First-principles data

| Crystal | Symmetry | Case | Functional | Decomposition energy per N2 released [eV per molecule] | First-stage gravimetric N2 release capacity [%] |
|---|---|---|---|---|---|
| NaCa2Ga2N2F | I4/mmm | species: N2 | r²SCAN | 2.38 | 7.3 |